First-principles data

According to r²SCAN, CdSe (cadmium selenide) (No. 186) (WZ, [0001] tension, other σ_ij = 0) has a shortest Cd-Se distance (among the unstrained crystal's neighbours, at the highest stress) of 2.68 Å and a longest Cd-Se distance (among the unstrained crystal's neighbours, at the highest stress) of 2.98 Å.